Calculated properties

Calculations on the gas-phase abstraction MoO2(acac)2 + OH → MoO2(CH3C(O)CHC(CH2)O)(acac) + H2O (acac: acetylacetonate) with ωB97X-D3(BJ) yield an entropy change of the reaction at 298 K and 1 bar of 11.2 J/(mol K) and a zero-point energy correction to the reaction enthalpy of -1.7 kJ mol⁻¹.

With transition-state theory on RPBE with r2SCAN+rVV10's prefactor, we obtain for one Ru adatom on 0.25 ML I/Cu(111) (remark: not checked against measurements; the adatom is metastable, as it's lower once it enters or rearranges the surface; functionals disagree on its spin; the added element's arrangement is assumed) a jump rate per path along the easiest diffusion direction at 25 °C of 6e+10 s⁻¹.

With HSE06 + one-dimensional multiphonon theory, we obtain for a chromium-for-titanium substitution (Cr_Ti) in antiferrodistortive STO (spin-polarized, total moment 2 μB at charge state 0 and 3 μB at charge state -1) (remark: the carrier changes its orbital on the way; depends on the cell's size; may include a distortion of the host itself; such values missed their lab check badly, and real capture can be far faster) an electron capture cross-section σn at 300 K via direct multiphonon emission, defect charge q = 0 before capture of 2.5e-17 cm², an electron capture cross-section σn at 150 K via direct multiphonon emission, defect charge q = 0 before capture of 1.7e-17 cm², an electron capture cross-section σn at 450 K via direct multiphonon emission, defect charge q = 0 before capture of 4.2e-17 cm², a direct multiphonon rate coefficient for electron capture at T = 300 K into the defect with initial charge q = 0 of 2.9e-10 cm³/s and a thermal activation energy of σn near 300 K, electron capture at q = 0 of 0.03 eV.

With RPBE//rev-vdW-DF2, we obtain for the elementary step Ni(CO)4* → Ni(CO)3* + CO* over the Si termination of NiSi2(111) in the presence of preadsorbed chlorine (7.8 atoms/nm²) (1.15 nm² of surface per periodic cell) (remark: no saddle was found on the path) an Ea,app along the proposed path (gas-phase reactant as reference) of 1.21 eV and an E_max(covered) − E_max(clean) along the proposed path, each referenced to the gas of 0.03 eV.

Calculations on Hf(CH3)2Cp2 adsorbed on Si-terminated HfSi(210) (axes b < c < a) with detailed balance with unit sticking on r2SCAN+rVV10//rev-vdW-DF2 (remark: the same calculation in rev-vdW-DF2 missed its lab check on binding energies) yield a log10 of the rate constant for desorption in s⁻¹ at 200 °C of 3.8, a log10 of the rate constant for desorption in s⁻¹ at 300 °C of 6.2 and a log10 of the rate constant for desorption in s⁻¹ at 400 °C of 7.9.

With HSE06 on r2SCAN+rVV10 geometries, we obtain for orthorhombic antipolar Hf0.5Zr0.5O2 (space group No. 61, Pbca) containing erbium on 6.25% of its cation sites and charge-balancing oxygen vacancies on 1.56% of its O sites (film constrained in plane to the (001) net of the polar phase, biaxially strained by -2%, own lowest-energy orientation, alloy modeled by one Hf15Zr15Er2O63 SQS) (remark: not checked against measurements; 4f levels left out) a calculated energy gap (counting any defect levels) of 5.1 eV.

Calculations on the reaction Ga-N-H* + BCl3 → Ga-N-BCl2* + HCl (next cycle's ligand exchange; following N-H* + GaMe3 → N-GaMe2* + CH4 and then N-GaMe2* + NH3 → N-GaMe(NH2)* + CH4 and then N-GaMe(NH2)* + NH3 → N-Ga(NH2)2* + CH4; the grafted Ga is bonded to one N and one NH2 of the surface) on β-Si3N4(0001) with respective NH2 and NH surface densities of 6.0 and 6.0 nm⁻² (calculated in a cell of 1.50 square nanometers) with HSE06-D3(BJ)//r2SCAN+rVV10 yield a slab LUMO energy relative to vacuum after the reaction step (any gaseous product removed) of -1.44 eV.

With RPBE//r2SCAN+rVV10, we obtain for the ligand transfer F* + AlCl2(CH3) → Cl* + AlFCl(CH3), which hands Cl to a top Al atom (originally bonded to 2 O and 2 F) on a-Al2O3 surface, F surface density 7.2 nm⁻² (simulation cell with a 1.11 nm² cross-section parallel to the surface) (remark: r2SCAN+rVV10 missed its lab check on barriers; a higher saddle may lie on the way; one patch of a glass that a learned potential made; the surface is metastable, as it has a lower form) a ΔE‡ relative to the adsorbed state of 0.66 eV, a TS energy relative to separated reactants of -0.21 eV, a reverse activation barrier relative to the adsorbed products of 0.22 eV and an overall activation barrier including product desorption (maximum energy increase from any state to a subsequent one) of 0.93 eV.

Calculations on a surface O atom (bonded to H, and to Si of the adsorbate; 2.0 Å above the adsorbate-free surface's top heavy atom) beside reacted SiH2(NHtBu)2 (split into C8H21N2Si (on Cu and O) and OH (with O from the slab, with no bond to the surface)) on bare Cu2O(111) surface (0.81 nm⁻² coverage) with r2SCAN+rVV10 (remark: another termination may be more stable; the surface is metastable, as it has a lower form; includes a rearrangement of the slab; other products may be lower) yield an O-H bond distance of 0.98 Å and an oxygen–silicon bond distance to the adsorbate of 1.63 Å.

With RPBE + harmonic transition-state theory on rescaled r2SCAN geometries and vibrations, we obtain for an added fluorine atom in amorphous Ru50Ta50 (mean of per-cell values, not corrected for tunneling) (remark: not checked against measurements; a saddle's energy may be too low, if the glass itself settled; for H in metallic glasses such barriers are mostly above the measured ones; a learned potential made the glass; may be off by several orders of magnitude) a log10 diffusivity (m²/s, 25 °C) of -34.6, a log10 diffusivity (m²/s, 100 °C) of -29.0 and a log10 diffusivity (m²/s, 400 °C) of -19.1.

With DFT-r2SCAN, we obtain for a cobalt-for-titanium substitution (Co_Ti) in anatase titanium dioxide (net spin moment: 3 μB for charge +2, 2 μB for charge +1, metastable defect configuration for charge +2) (remark: the same atoms are lower as another defect) a configuration coordinate displacement ΔQ for the +2/+1 transition of 1.64 amu^½ Å and a largest single-atom relaxation between charge states +2 and +1 of 0.11 Å.

With r2SCAN+rVV10//rev-vdW-DF2, we obtain for the reaction HCOOH* → HCO* + OH* on Mo(110) precovered with 4.5 N(CH3)2 per nm² (1.12 nm² cell) (remark: the same calculation in rev-vdW-DF2 missed its lab check on clean surfaces' barriers; the layer rearranges into a higher form than its reference, and a lower one may exist) an activation energy from the adsorbed reactant of 0.46 eV, an Ea,rev (from separately adsorbed products) of 2.12 eV and a transition-state energy relative to that on the clean surface, both referenced to the gas phase of 0.91 eV.

With DFT-r2SCAN, we obtain for an ordered alloy formed by replacing 1 out of every 8 In atoms with Al in indium phosphide (InP) [F-43m] (cell formula In7AlP8, SG F-43m, charge 0, tensile axis [111], other σij = 0) a length of the most stretched Al–P bond at 12.5% tensile strain of 2.715 Å, a length of the most stretched Al–P bond at 15% tensile strain of 2.826 Å, a length of the most stretched Al–P bond at 16.3% tensile strain of 2.919 Å, a length of the most stretched Al–P bond at 17.5% tensile strain of 2.980 Å, a length of the most stretched Al–P bond at 18.8% tensile strain of 3.090 Å and a length of the most stretched Al–P bond at 20% tensile strain of 3.212 Å.

Calculations on Be on B's site next to a vacancy of N in h-BN [P63/mmc] (at the measured lattice, charge 0, atom: N with 2 B at 1.40 to 1.42 Å and 1 Be at 1.56 Å, 1.6 Å from the defect) with r2SCAN ΔSCF (remark: such values missed their lab check) yield an EB(N 1s) − EB(N 1s, perfect crystal) of -1.38 eV, an initial-state contribution to the N 1s core-level shift relative to the perfect crystal of -1.31 eV and a screening contribution to the N 1s binding-energy shift with respect to the pristine crystal of -0.07 eV.

Calculations on the band of the W-O stretch of O bonded to Ga and W (mixed with the Ga-O stretch of O bonded to Ga and W; one mode per cell) at the reacting site after the step O-WF5* + H2O → O-WF4(OH)* + HF (earlier: WF6 binds at O-H and loses F as HF) on amorphous InGaZnO4 with 6.9 OH/nm² (cell covering 1.2 square nanometres) with DFT-PBEsol (remark: not checked against measurements; one small patch, and a learned potential made the glass; the product may have lower forms) yield an absolute IR intensity A per cell (E-field perpendicular to the surface) of 20 km/mol.

With rev-vdW-DF2, we obtain for an ordered monolayer of the carboxylic acid C13H23F3O2 (R-COOH → RCOO* + ½ H2, R = 12,12,12-trifluorododecyl) on bare NiAl(110) (4.33 molecules per nm², 1 per cell) (remark: this kind of calculation missed its lab check; such tilts were far too large) a polar angle of the tail axis measured from the substrate normal of 39 °.

With rev-vdW-DF2, we obtain for the surface step Ni(CH2CHCH2)* + H* → Ni* + CH3CHCH2* over Al-terminated Ni2Al3(10-11) (remark: this method puts whole depositions too far uphill) a surface reaction energy ΔE, each adsorbate in its own cell of 0.15 eV.

With rev-vdW-DF2, we obtain for Zn* on Rh(111) with 15.9 pre-adsorbed Zn* per nm² (1.01 nm² of surface per periodic cell) (remark: this method missed its lab check on clean surfaces) a ΔE_ads (negative for stable adsorption) of -0.43 eV and an adsorption energy difference from the bare surface (positive if weaker) of 1.26 eV.

With DD-RSH-CAM, we obtain for a strontium-for-antimony substitution (Sr_Sb) in stibnite (antimony sulfide) (at the 4c position, 6 × S at ⟨d⟩ = 2.84 Å) a nearest-neighbor Sr-S distance (charge state +1) of 2.91 Å, a Sr displacement from the ideal lattice site, charge state +1 of 0.75 Å, a nearest-neighbor Sr-S distance (charge state -1) of 2.96 Å and a Sr displacement from the ideal lattice site, charge state -1 of 0.52 Å.

With HSE06 ΔSCF on r2SCAN+rVV10 geometries, we obtain for a Cl atom (bonded to Zr, and to Al of the surface; one of 2 alike) of intact adsorbed ZrCl4 on AlN(0001), with three F for every four top Al atoms (coverage 1.00 per nm²) (remark: its lab check passed, but had no case like this; the slab has an unscreened polarization field; the slab's own field lowers the top's lines by roughly 0.55 eV against the substrate's; a bond of the surface opens) a Cl 2p3/2 BE (vs. E_vac of the adsorbate-free surface, one-point calibration to experiment) of 205.62 eV.

Calculations on γ-InSe (R3m) with 2 % of the In atoms substituted by Zn, i.e. 3.4×10²⁰ Zn per cm³ (bulk layered crystal, periodic array of neutral dopants, site beside 3 Se and 1 In (in its layer's lower half, along z), at the undoped r2SCAN+rVV10 lattice, a competing form, moved to the site beside 3 Se and 1 In (in its layer's upper half, along z), site symmetry 3m) with r2SCAN+rVV10 (remark: not checked against measurements) yield an energy relative to the preferred configuration with 3m site symmetry of 0.01 eV, an average distance from Zn to its nearest neighbors of 2.520 Å, a minimum nearest-neighbor bond length d_min of Zn of 2.481 Å, a largest distance from Zn to a nearest neighbor of 2.638 Å and a Zn off-centering distance of 0.13 Å.

With DFT-r2SCAN, we obtain for a complex of selenium on a lattice site and platinum on a lattice site (Se_Si–Pt_Si) in diamond cubic silicon [Fd-3m] (spin-polarized, total moment 1 μB at charge state +1 and 2 μB at charge state 0) (remark: the spin is unsure; such barriers missed their lab check, and real ones can be far lower) an Eb (Marcus), electron capture, q = +1 of 0.09 eV and a Marcus barrier for valence-band hole capture by the 0 charge state of 0.45 eV.

Calculations on the first intermediate in the aqueous cleavage of the Zr-O bond of Zr(OH)3-OZr(OH)3 (a cluster model of ZrO2) by two HF (3 further explicit waters, etchant at 1 mol/L, its parts already together, a path on which the metal first binds the new group; at this point: with the bond whole and a new group other than water on the metal) with ωB97M-V/SMD//B3LYP-D4 yield a WBI of the Zr–O bond to the leaving group of 0.89.

Calculations on the reaction Si-O + HBr → Si-Br + H-O of one molecule with one Si-O bond in standard-density a-SiO2 network prepared by the bond-switch technique (arithmetic mean across 3 typical bonds) with PBE0-D3(BJ) on r2SCAN+rVV10 geometries (remark: the same calculation in r2SCAN+rVV10 missed its lab check on reaction energies; the glass is a bond-switching model; at some sites the attacked bond doesn't fully break) yield a reaction energy relative to the gas-phase molecule and the pristine glass (negative = exothermic) of 1.41 eV.

With LAK on r2SCAN geometries, we obtain for a Zn atom (bonded to 4 O; 3.80 Å from the defect) at an O vacancy (charge +2; the missing O was bonded to 1 In, 1 Ga and 2 Zn; nearest metals Zn at 2.6 Å, In at 2.6 Å, Ga at 2.7 Å, Zn at 2.8 Å and Ga at 3.2 Å) in amorphous oxide with a metal composition of In:Ga:Zn = 1:1:4 (remark: such values missed their lab check; a learned potential made the glass) a ⁶⁷Zn quadrupolar coupling constant C_Q of 30.3 MHz.

Calculations on Ag on Si's site in zinc-blende SiGe [F-43m] (an ordered alloy, net spin 1 μB at charge 0 and 2 μB at charge -1) with HISS (remark: the spin is unsure; such barriers missed their lab check, and real ones can be far lower) yield a Marcus barrier for valence-band hole capture by the -1 charge state of 0.61 eV.

Calculations on the gas-phase reaction BBr3 + CH3CH(CH3)OH → BBr2OCH(CH3)2 + HBr with ωB97X-D3(BJ) yield a length of the new boron–oxygen bond in the first reaction product of 1.33 Å, a Mayer bond order of the new B-O bond in the first product of 1.54, a Hirshfeld charge of B in the first product of 0.17 e, a H-Br bond length in the second product (bond formed by the reaction) of 1.42 Å and a BO_Mayer(H–Br) of the new bond in product 2 of 0.99.

With HSE06 (partly with r2SCAN force constants) + T-matrix, we obtain for a germanium-for-boron substitution (Ge_B) in c-boron arsenide (net charge +1 e) (remark: not checked against measurements; from a small supercell, whose images affect the defect strongly) a frequency of the lowest phonon-scattering resonance, sharp or broad, determined from scattering phase shifts of 3.9 THz.

Calculations on an In atom (bonded to 5 O; 3.94 Å from the defect) at an O vacancy holding one H (charge -1; as H on metal; the missing O was bonded to 4 In; nearest metals In at 1.8 Å, In at 1.9 Å, In at 2.1 Å, In at 2.8 Å and Ga at 3.7 Å) in amorphous oxide with a metal composition of In:Ga:Zn = 5:1:3 with DFT-r2SCAN (remark: such values missed their lab check, which had only other elements; a learned potential made the glass; it may ionize in a larger cell; metals trap two of the electrons, and in HSE06 such forms are almost never as stable as charge +1) yield a ¹¹⁵In NMR quadrupolar coupling parameter C_Q of -316 MHz and an EFG tensor asymmetry of 0.39.

Calculations on a carbon-for-oxygen substitution (C_O) in polar orthorhombic hafnia [Pca21] (4-coordinate O site, mean O–Hf bond length 2.18 Å, spin-only moments 0 μB (charge +2) and 1 μB (charge +1), charge +2 in a higher-lying local minimum) with DD-r2SCAN yield a configuration coordinate displacement ΔQ for the +2/+1 transition of 3.47 amu^½ Å and a largest single-atom relaxation between charge states +2 and +1 of 0.28 Å.

Calculations on an O atom (of a hydroxyl; neighbours Ga at 1.96 Å (which has 5 O), Zn at 2.00 Å (4 O); H at 0.976 Å; 0.98 Å from the defect) at interstitial H (charge +1; as a hydroxyl; nearest metals Ga at 2.4 Å, Zn at 2.6 Å, Zn at 2.6 Å, Ga at 2.8 Å and Zn at 3.1 Å) in amorphous oxide with a metal composition of In:Ga:Zn = 1:3:6 with HSE06 ΔSCF on r2SCAN geometries (remark: a learned potential made the glass; without the cell's charged background, about 0.2 eV higher per unit of positive charge) yield an O 1s XPS binding energy shift vs. the mean over O atoms in the defect-free film of 1.27 eV.

Calculations on an In atom (bonded to 5 O; 3.56 Å from the defect) at an O vacancy (charge +2; the missing O was bonded to 4 In; nearest metals In at 2.5 Å, In at 2.5 Å, In at 2.5 Å, In at 2.7 Å and In at 3.5 Å) in In2O3 (amorphous) with LAK on r2SCAN geometries (remark: such values missed their lab check, which had only other elements; a learned potential made the glass) yield a ¹¹⁵In NMR quadrupolar coupling parameter C_Q of 242 MHz.